Simulation summary

DFT-r2SCAN gives SD-Li2PO2N a net magnetization of 0.00 μB/atom.